Calculated properties

With DFT-PBEsol, we obtain for TlLi₂CsSiO₄ (Ima2) a bulk modulus of 50 GPa. Calculations on a neutral nitrogen-site vacancy (V_N) in W₃TaTi₂₂Sc₇N₃₃ (Cm) (N-rich chemical potentials) with DFT-r2SCAN yield a defect formation energy of 0.4 eV. With r2SCAN+rVV10, we obtain for AlGa₁₁O₁₈ (Cm) an enthalpy of formation of -2.2 eV per atom. With DFT-r2SCAN, we obtain for the (0001) surface plane of Sn₂Hf₃C₂ (R3̄m) a surface energy σ of 0.6 J m⁻². With the study of a defect (r2SCAN, against HSE06's band edges), we obtain for a nitrogen-on-oxygen substitution (N_O) in TlB₃O₅ (C2/c) a ΔH_f of the defect at E_F = E_VBM + E_g/2 in its most favorable growth limit of 1.77 eV. Measurements on Ca3N2 (α, anti-bixbyite, Ia-3) find a band gap of 1.55 eV. Calculations on Ca3N2 (P-1) with DFT-HSE06 yield a computed bandgap energy of 1.1 eV. Calculations on Lu₂BaO₄ (Pnma) with a calculation of effective masses (r2SCAN on HSE06's structure, without spin-orbit coupling) yield a m*_DOS,e of 0.68 m_0, a valence-band DOS effective mass of 2.96 m_0, an average hole effective mass of 2.70 m_0, a minimum CB to CB+1 separation ΔE_min around the CBM of 0.43 eV, an effective electron mass m_n* in the direction of lowest mass of 0.35 m_0 and an electron effective mass in the heaviest direction of 1.08 m_0. With DFT-r2SCAN, we obtain for NbAlO₃ (P6̄m2) a density of 5.47 g/cm^3, an energy relative to the most stable decomposition products of 19 meV/atom and an atomisation energy per atom of 6.64 eV per atom. Calculations on In₇Au₃ (Im3̄m) with DFT-r2SCAN yield a computed bandgap energy of 0.0 eV. With r2SCAN+rVV10, we obtain for VSbO5 (P41212) an enthalpy of formation of -2.0 eV per atom. Calculations on Cs6K6Ge8Ta6Si4O45 (P3) with DFT-r2SCAN yield an enthalpy of formation of -2.5 eV per atom. Calculations on GaRbTe₂ (I4̄2d) with DFT-PBEsol yield a magnetic moment of 0.0 Bohr magnetons per atom. With DFT-r2SCAN, we obtain for GeVO4 (Cmmm) a maximum local moment m_max of 0.76 Bohr magnetons, a net magnetization of 0.00 T and an energy of the lowest non-ferromagnetic order relative to the ferromagnetic state of -24 meV per magnetic atom. With DFT-r2SCAN, we obtain for InTi₄C₃ (P6₃/mmc) a cell volume per atom of 13 Å3/atom. With DFT-r2SCAN, we obtain for Al₂Au₁₄Ni₄₃ (P3̄) an enthalpy of formation of 0.0 eV per atom. Calculations on Rh₃Y (R3̄m) with DFT-r2SCAN yield a cell volume per atom of 17 Å3/atom.